Computed values

Within PW91, ordered PbS0.5Se0.5 (#123) (remark: doubtful: it includes the strain energy of another functional's geometry) is found to have an E_f of -0.5 eV/atom.

the B3As2Sb (100) surface (#44) (6.9 Å film) was studied in HSE06@PBE, where its EA equals 4.3 eV.

Within MS2, a neutral B vacancy (7-fold site) in α-boron (48-atom cell, from the pure elements) (remark: doubtful: it includes the strain energy of another functional's geometry) is found to have an energy of formation of 3.4 eV.

Within PBEsol, the 2H-ScCuO2 (11-20) surface (#194) (4.8 Å film) is found to have a surface energy of 1.2 J/m².

Within r2SCAN, ordered La2Hf1.5Ti0.5O7 (#166) is found to have a mean atomic volume of 14 Å3/atom.

Within LDA, a substitutional N impurity at the O site (site 1 of 2) in ordered Ge0.5Si0.5O2 (#20) (1 in 16) is found to have a calculated largest Eg near the Fermi energy of 3.087 eV and a calculated E_gap (HOMO-LUMO) of 0.469 eV.

Within PBE, the Ni2MnFe (110) surface (#123) (5.6 Å film) (remark: doubtful) is found to have a density of states N(E) averaged over approximately EF ± 0.2 eV of 0.893 states/eV per atom and a spin polarization P close to the Fermi level of -50.35 %.

Within PBEsol, Pd6GeSi2 (P-62m) is found to have a mean atomic volume of 14 Å3/atom.

the zinc-blende hafnium carbide (110) surface (7.1 Å film) was studied in revTPSS, where its ionisation energy equals 3.3 eV.

Within GLLB-SC, a 2D sheet of ordered SnSe0.5Te0.5 (#11) (1 layer) is found to have a calculated smallest valence-to-conduction band gap at the same k-point of 1.660 eV.

Within PBE, Au substituting for Ag in MgAg (P4/mmm) (under +1.5% of biaxial strain in the (001) plane, 1 in 16) is found to have a substitution energy E_sub of -0.8 eV.

Within PET-MAD-S 1.6 (machine-learned potential), Mg3Cd4Hg2Zn3S12 (#157) is found to have a bulk modulus K of 61 GPa.

Within r2SCAN, the chalcopyrite BeSnAs2 (110) surface (#122) (11.9 Å film) is found to have a surface energy of 0.8 J/m².

Experimentally, SiC (F-43m) has a formation enthalpy of -65.3 kJ/mol, or -0.338 eV/atom (β, cubic, 298 K). Within SCAN, 3C-silicon carbide (#216) (remark: doubtful: it includes the strain energy of another functional's geometry) is found to have an E_f of -0.3 eV/atom.

the ordered Sn0.5Ge0.5O2 (010) surface (#14) (4.6 Å film) was studied in revPBE, where its surface energy equals 0.7 J/m².

Within PBEsol, Sr2TiSnO6 (#87) is found to have a mean atomic volume of 12 Å3/atom.

LaSc (#51) was studied in r2SCAN, where its mean atomic volume equals 31 Å3/atom.

Within HSE06@PBE, the rock-salt magnesium selenide (001) surface (16.3 Å film) is found to have an ionisation energy of 5.8 eV.

Within vdW-DF-C09, a neutral vacant Hf site in HfZr2CN2 (#156) (24-atom cell, from the pure elements) (remark: doubtful: it includes the strain energy of another functional's geometry) is found to have an energy of formation of 6.0 eV.

the NiAs-type vanadium phosphide (10-10) surface (8.0 Å film) was studied in r2SCAN (remark: doubtful: it includes the strain energy of another functional's geometry), where its surface energy equals 1.7 J/m².

Within PBEsol, the GeSi2N4 (010) surface (#11) (5.9 Å film) is found to have an ionisation energy of 6.2 eV.

A neutral vacant O site (site 6 of 6) in ordered MgGa1.5Al0.5O4 (#8) (28-atom cell, from the pure elements) was studied in MACE-MPA-0+D3(BJ) (machine-learned potential), where its energy of formation equals 5.4 eV.

the C40 niobium disilicide (0001) surface (8.8 Å film) was studied in PET-OMAD-S (machine-learned potential), where its surface energy equals 2.1 J/m².

the ordered Hf0.5Zr0.5O2 (010) surface (#11) (7.2 Å film) was studied in PBE, where its ionisation energy equals 5.9 eV.

CaZn3F8 (#221) was studied in rSCAN (remark: doubtful: it includes the strain energy of another functional's geometry), where its E_f equals -2.9 eV/atom.

Within r2SCAN+rVV10, the ordered PbS0.25Se0.75 (110) surface (#123) (15.1 Å film) is found to have a calculated smallest valence-to-conduction band gap at the same k-point of 0.869 eV.

A substitutional Fe impurity at the Mn site in manganese aluminate spinel (#227) (1 in 8) was studied in PBE, where its substitution energy E_sub equals 1.3 eV.

Within PBEsol, a neutral vacant As site (site 4 of 4) in ordered In0.4Ga0.6P0.2As0.8 (#8) (30-atom cell, from the pure elements) is found to have an energy of formation of 2.9 eV.

Ge2SSe (Pmc21) was studied in rev-vdW-DF2, where its lattice parameter a equals 3.791 Å, its length of lattice vector b equals 4.333 Å, its unit-cell edge length c equals 10.78 Å, its density equals 4.806 g/cc, its mean nearest-neighbour distance equals 2.488 Å and its average nearest-neighbor distance around Se (CN = 3) equals 2.596 Å.

Within PBE, a neutral S antisite on the Ag site in Na3AgS2 (#72) (24-atom cell, from the pure elements) (remark: doubtful: it includes the strain energy of another functional's geometry) is found to have an energy of formation of 1.3 eV.

In the lab, the (110) surface of InP (F-43m) shows an electron affinity of 4.38 eV (single crystal, (110) face, photoelectric threshold minus gap). the indium phosphide (110) surface (6.3 Å film) was studied in LDA, where its EA equals 4.8 eV.

Within LDA, the RuIr (110) surface (#123) (7.7 Å film) (remark: doubtful: it includes the strain energy of another functional's geometry) is found to have a surface energy of 3.6 J/m².